Simulation summary

At the DFT (PBE) level, a P_N center in a sheet of ZrNBr (1 in 8) (remark: doubtful) shows an ionization energy of 5.97 eV.
At the DFT (PBEsol) level, the (100) surface of SrAgSeF [P4/nmm] (8.4 Å film) shows an ionization energy of 3.77 eV.
At the hybrid DFT (HSE06) level, a 2D sheet of GeSb2STe3 [#160] (1 layer) (remark: doubtful) shows an ionization energy of 4.67 eV.
According to PBE+D3(BJ), the defect stannite ZnGa2S4 (101) surface (9.3 Å film) has an ionization energy of 6.08 eV.